DFT results

Task: estimate the r2SCAN+D3(BJ) result for bismuth on the niobium site in ReNbS4 [No. 2] (1 in 6).
Answer: density of states within about 0.4 eV of the Fermi energy 0.269 states/eV per atom

Task: estimate the DFT-PBEsol result for V3Se [No. 223].
Answer: density of states within about 0.4 eV of the Fermi energy 0.611 states/eV per atom, Hill shear modulus 115.5 GPa, polycrystalline Young's modulus (Hill) 291.3 GPa, C11 370.8 GPa, C12 118.9 GPa and C44 109.1 GPa

Task: estimate the MS1 result for PtAgF6 [R-3].
Answer: density of states within about 0.4 eV of the Fermi energy 0.689 states/eV per atom

Q: What does DFT-r2SCAN give for neutral niobium on the tantalum site (next to 8 Ta) in NbTa8 [No. 139] (27-atom cell)?
A: The density of states within about 0.4 eV of the Fermi energy is 1.282 states/eV per atom.

Q: What does DFT-r2SCAN give for a neutral Rh interstitial in LaRh2P2 [P3221] (30-atom cell)?
A: The density of states within about 0.4 eV of the Fermi energy is 0.449 states/eV per atom.

Q: What does BLYP give for CrB-type TaB?
A: The density of states within about 0.4 eV of the Fermi energy is 0.214 states/eV per atom.

Q: What does DFT-PBEsol give for Co2Fe7Y3 [No. 12]?
A: The density of states within about 0.4 eV of the Fermi energy is 1.088 states/eV per atom, the degree of spin polarisation around EF is -26.32 % and the maximum site-projected spin moment is 1.978 μ_B.

Q: What does optB86b-vdW give for Pd2Nb [No. 71]?
A: The density of states within about 0.4 eV of the Fermi energy is 0.648 states/eV per atom.

Task: estimate the r2SCAN+rVV10 result for Ga substituting for Si (site 2 of 3) in Ru7Ge2Si5 [P4/mmm] (10% Ga).
Answer: density of states within about 0.4 eV of the Fermi energy 0.160 states/eV per atom

Task: estimate the BEEF-vdW result for indium on the germanium site in Ga4Cu3Sr2Ge [No. 115] (1 in 4).
Answer: density of states within about 0.4 eV of the Fermi energy 0.402 states/eV per atom

Task: estimate the DFT-r2SCAN result for Ga2IrV3Zr2 [No. 44] (remark: doubtful).
Answer: density of states within about 0.4 eV of the Fermi energy 0.753 states/eV per atom, degree of spin polarisation around EF 0.52 %, maximum site-projected spin moment 2.394 μ_B and ΔE_mix vs. I4/mmm Zr5IrGa2 and I4/mmm V5IrGa2 74.67 meV/atom

Task: estimate the SG4 result for iridium on the molybdenum site in MoN [No. 156] (1 in 18).
Answer: density of states within about 0.4 eV of the Fermi energy 0.499 states/eV per atom